First-principles data

Calculations on the (100) face of Pd2 Si2 Th1 in I4/mmm, #139 (t_film = 10.4 Å) with PET-OMat-S (machine-learned potential) yield a surface energy of 1.5 J/m². Calculations on the (100) surface of ZrTaIr2Si2 in Pmn21 (7.8 Å film) with MACE-MPA-0 (machine-learned potential) yield a surface energy of 2.6 J/m².